Crystal; Symmetry; experiment; Theory; Remark; net spin moment [μB/atom]
VRu2O5; P1; -; r2SCAN+U; -; 0.00
Fe2LaGe2; I4/mmm; -; PBEsol; -; 0.00
Sn2BaAsN; Pna2_1; -; r2SCAN+rVV10; -; 0.00
Mg4B3H4O6F; P2_1/c; -; r2SCAN+rVV10; -; 0.00
CoGe2 (cobalt digermanide); Fm-3m; -; r2SCAN; -; 0.00
AlGaCu2S4; I-42m; -; r2SCAN; -; 0.00
CdBr2Cl3; P-1; -; r2SCAN+rVV10; -; 0.00
CoBiGeO5; P2_1/c; -; r2SCAN+U+rVV10; -; 0.00
FeCo2Si; Fm-3m; saturation moment per atom 1.5 μB (L2_1 Heusler); r2SCAN; -; 1.50
PtGe3; P-3m1; -; r2SCAN; -; 0.00
Hg2AgPu5; I4/mmm; -; r2SCAN; -; 3.83
Ba2LaAg2; P4/mmm; -; r2SCAN; the magnetic order is undecided; 0.06